Simulation summary

harmonic transition-state theory on rev-vdW-DF2 gives the reaction NH* + O* → OH* + N* on Ru(10-15) (remark: this method missed its lab check on barriers) a log10 k_fwd (s⁻¹ per site, unit coverages) at 200 °C of 6.2, a log10 k_fwd (s⁻¹ per site, unit coverages) at 300 °C of 7.4, a log10 k_fwd (s⁻¹ per site, unit coverages) at 400 °C of 8.2 and a log₁₀(k_−1/s⁻¹), reverse step, per site with θ = 1 for each reacting adsorbate, T = 300 °C of 8.3. hybrid DFT (HSE06) predicts that interstitial O near the interface of amorphous HfO2 on amorphous In3GaZn2O8 (5.9 Å into the amorphous HfO2 from interface 1, bonded to 2 Hf + 1 O at charge +2, bonded to 3 Hf at charge -2) (remark: one site in one model; a metastable level; the glass itself may hold the carrier; includes a wider rearrangement of the stack; the defect moves or rebonds away from this site; not converged with the cell's size; this method missed its lab check) has a (+2/+1) charge transition level above the VBM of amorphous In3GaZn2O8 of 2.02 eV, a depth of the (+2/+1) defect level below the conduction band edge of amorphous In3GaZn2O8 of 0.24 eV, a (+2/+1) charge transition level above the VBM of amorphous HfO2 of 2.49 eV and a depth of the (+2/+1) defect level below the conduction band edge of amorphous HfO2 of 3.06 eV. rev-vdW-DF2//r2SCAN+rVV10 gives bis(cyclopentadienyl)ruthenium adsorbed on amorphous TiO2 with 4.1 OH per nm² (1.46 nm² cell) (remark: not checked against measurements; one patch of a glass that a learned potential made) a ΔE_ads for the molecularly adsorbed state (negative = stable) of -0.93 eV. binary-encounter-Bethe (BEB) theory on Hartree-Fock orbitals with an ωB97M-V threshold gives gaseous GaCpMe (name: (cyclopentadienyl)(methyl)gallium) (remark: not checked against measurements) a total electron-impact ionization cross section at 8 eV of 0.189 Å², a total electron-impact ionization cross section at 10 eV of 1.00 Å², a total electron-impact ionization cross section at 12 eV of 2.11 Å², a total electron-impact ionization cross section at 15 eV of 3.75 Å², a total electron-impact ionization cross section at 20 eV of 7.33 Å² and a total electron-impact ionization cross section at 30 eV of 12.4 Å². HSE06 ΔSCF on r2SCAN+rVV10 geometries gives a C atom (in C9H24HfN3; bonded to 2 H, N and C; one of 3 alike) of the adsorbed product of the step N-H* + Hf(NEtMe)4 → N-Hf(NEtMe)3* + HNEtMe on α-cristobalite SiO2(101) with 4.9 NH2 per nm² (coverage 0.61 per nm²) (remark: its lab check passed, but had no case like this; one of several forms of this termination; the surface is metastable, as it has a lower form; the product may have lower forms) a C 1s core-electron binding energy (CEBE) from the adsorbate-free substrate's vacuum level on a scale anchored to one measured line of 289.87 eV. r2SCAN + transition-state theory gives V_O defect in amorphous In-Zn oxide, In/Zn = 5/1 (sample #6, 174 atoms) (remark: a learned potential made the glass; not checked against measurements) a log D (base 10, D in cm²/s) for the +2 charge state at 100 °C of -17.8, a log D (base 10, D in cm²/s) for the +2 charge state at 200 °C of -14.2, a log D (base 10, D in cm²/s) for the +2 charge state at 300 °C of -11.9 and a log D (base 10, D in cm²/s) for the +2 charge state at 400 °C of -10.3. optB88-vdW//rev-vdW-DF2 gives MoF6 adsorbed on the Mo(110) surface precovered with 10.7 × 10^14 H atoms/cm² (in-plane cell area 1.12 nm²) (remark: the same calculation in rev-vdW-DF2 missed its lab check on clean surfaces; a bond is so stretched that an adsorbate may be little more than its pieces; an adsorbed state may be short-lived; a ligand has nearly left the adsorbed molecule) an energy of adsorption (negative = exothermic) of -2.34 eV. hybrid DFT (HSE06) gives a Cl atom occupying a C lattice site in 3C-SiC (F-43m) (3C polytype, charge +2, spin 1/2, about Td symmetry, nucleus: Cl with 4 Si at 2.30 to 2.31 Å, part of the defect, 2.3 Å from the atom with the most spin) (remark: the cell is far too small for this state; the isotropic part lacks core polarization; in a test radical the isotropic part was over 25% off the all-electron value) a ³⁵Cl isotropic HFCC of 98.5 MHz and a ³⁵Cl dipolar hyperfine constant T (A∥ = a_iso + 2T) of 0.00 MHz. scalar-relativistic LDA gives an isolated pair of neutral Be and Ta atoms (lowest electronic state found, spin-unrestricted) (remark: unlike r2SCAN's) a N_α − N_β at R = 1.8 Å of 1. rev-vdW-DF2 predicts that one ruthenium atom on an unsupported 1H-phase NbS2 monolayer with one sulfur vacancy on the upper side (remark: not checked against measurements) has an out-of-plane migration barrier through the layer, starting at the deepest site of 1.86 eV. DFT (r2SCAN) gives an In atom (bonded to 5 O; 3.89 Å from the defect) at an O vacancy (charge 0; the missing O was bonded to 3 In; nearest metals In at 1.5 Å, In at 1.9 Å, In at 2.9 Å, In at 3.5 Å and In at 3.7 Å) in amorphous In-Ga-Zn oxide (In:Ga:Zn = 4:1:1) (remark: not checked against measurements; a learned potential made the glass; the structure isn't a minimum in HSE06; with the core hole its sign may differ) an In 1s binding energy shift without final-state effects, relative to the In average in the defect-free film of 0.40 eV and an initial-state contribution to the In 1s binding energy shift, referenced to the same atom with no defect present of 0.06 eV. ωB97M-V//ωB97X-D3(BJ) gives gaseous NbBr3⁺ (cation of: niobium tribromide) a ground-state spin multiplicity (2S + 1) of 2.